Simulation summary

Calculations on CsTlLi2Br4 (space group I-42m) with HSE yield a cell volume per atom of 34.5 A^3/atom. Calculations on Cs₃AsO₄ (space group No. 44) with HSE06+BSE yield a binding energy of the lowest zero-momentum exciton of 1.080 eV and a refractive index at 589 nm including excitonic effects of 1.760.